First-principles data

Within GFN1-xTB (tight binding), GaO in Immm (+3% biaxial strain in the (001) plane) (remark: doubtful: it relaxed to a cell whose proportions differ from the given one's by over 8%) is found to have an E_strained − E_unstrained of 12.62 meV atom⁻¹ and an average in-plane stress (σxx + σyy)/2 (tensile > 0) of 4.499 GPa.

Within PET-OMat-S (machine-learned potential), orthorhombic ZrSi2CGe2 in Imm2, #44 (biaxially strained by +3% in the (100) plane, cell otherwise fixed) is found to have an E_strained − E_unstrained of 22.71 meV atom⁻¹ and an average in-plane stress (σxx + σyy)/2 (tensile > 0) of 5.944 GPa.

Within PET-OMat-S (machine-learned potential), orthorhombic Ta2NbV3Mn6 in Cmmm, #65 ((010)-plane biaxial strain: +1%) is found to have an E_strained − E_unstrained of 2.702 meV atom⁻¹ and an average in-plane stress (σxx + σyy)/2 (tensile > 0) of 3.277 GPa.

Within r2SCAN, tetragonal ordered Mg0.8Zn0.2O in I4/m, #87 ((100)-plane biaxial strain: +0.5%) is found to have an E_strained − E_unstrained of 0.435 meV atom⁻¹ and an average in-plane stress (σxx + σyy)/2 (tensile > 0) of 1.713 GPa.

Within HSE06, In4N2PSb in P3m1 (-1% biaxial strain in the (0001) plane) (remark: doubtful) is found to have an E_strained − E_unstrained of 1.879 meV atom⁻¹.

beta-gallium(II) sulfide in P6_3/mmc, #194 (shear strain of +2.4% between the [1-100] and [0001] directions) was studied in r2SCAN+D3(BJ), where its E_strained − E_unstrained equals 0.364 meV atom⁻¹ and its shear stress equals 0.221 GPa.

Ga2SiS in I-42d (-1% uniaxial strain along [100]) was studied in r2SCAN, where its E_strained − E_unstrained equals 0.465 meV atom⁻¹ and its σ_uniaxial (tensile > 0) equals -0.685 GPa.

Within PET-OMat-S (machine-learned potential), cubic ScTiMn4 in F-43m, #216 ((111)-plane biaxial strain: -2%) is found to have an E_strained − E_unstrained of 6.495 meV atom⁻¹ and an average in-plane stress (σxx + σyy)/2 (tensile > 0) of -4.175 GPa.

orthorhombic MgCd5Te6 in C222, #21 (shear strain of +4.5% between the [010] and [001] directions) was studied in PBEsol, where its E_strained − E_unstrained equals 4.094 meV atom⁻¹ and its shear stress equals 0.858 GPa.

rhombohedral ordered In0.5Ga0.5S0.5Se0.5 in R3m, #160 ((0001)-plane biaxial strain: -3%) was studied in r2SCAN+D4, where its E_strained − E_unstrained equals 16.43 meV atom⁻¹ and its average in-plane stress (σxx + σyy)/2 (tensile > 0) equals -3.658 GPa.

Within rVV10, laitakarite (Bi4Se3) in R-3m, #166 ((0001)-plane biaxial strain: +1%) is found to have an E_strained − E_unstrained of 1.210 meV atom⁻¹ and an average in-plane stress (σxx + σyy)/2 (tensile > 0) of 0.621 GPa.

2H-tungsten ditelluride (+1% uniaxial strain parallel to [0001]) was studied in rev-vdW-DF2, where its E_strained − E_unstrained equals 0.300 meV atom⁻¹ and its σ_uniaxial (tensile > 0) equals 0.416 GPa.

Within rVV10, monoclinic AuTlBr4 in C2/m, #12 ((010)-plane biaxial strain: -2.25%) is found to have an E_strained − E_unstrained of 3.583 meV atom⁻¹ and an average in-plane stress (σxx + σyy)/2 (tensile > 0) of -0.802 GPa.

monoclinic AlBN2 in Cm, #8 (biaxially strained by +1% in the (100) plane, cell otherwise fixed) was studied in r2SCAN+rVV10, where its E_strained − E_unstrained equals 3.899 meV atom⁻¹ and its average in-plane stress (σxx + σyy)/2 (tensile > 0) equals 7.326 GPa.

Within PET-OMAD-S (machine-learned potential), Mg3ZnO4 in Pmmm (+1.2% biaxial strain in the (001) plane) is found to have an E_strained − E_unstrained of 3.119 meV atom⁻¹ and an average in-plane stress (σxx + σyy)/2 (tensile > 0) of 4.270 GPa.

Within rev-vdW-DF2, tetragonal Cu2GaBS4 in I-4, #82 (+4.5% [100] uniaxial strain, lateral dimensions fixed) is found to have an E_strained − E_unstrained of 12.96 meV atom⁻¹ and a σ_uniaxial (tensile > 0) of 5.557 GPa.